DFT results

[transition-state theory on r2SCAN+rVV10 (no better than guessing on published processes)] bare Ru(0001) surface relative to amorphous HfO₂ with 6.7 OH nm⁻², initial uptake of tetrakis(dimethylamido)hafnium after the inhibitor iodoethane (100 Pa; a full layer wherever it stays), p_precursor = 10 Pa (remark: this method missed its lab check on sticking probabilities; first steps on ideal surfaces, not a film's selectivity; one patch of a glass that a learned potential made; this approach missed its lab check on selectivity; uptake on HfO2 may be too high; uptake on Ru(0001) may be too high): log10 of the uptake rate on Ru(0001) over that on HfO2 (150 °C) = -6.9, log10 of the uptake rate on Ru(0001) over that on HfO2 (250 °C) = -7.6, log10 of the uptake rate on Ru(0001) over that on HfO2 (350 °C) = -8.0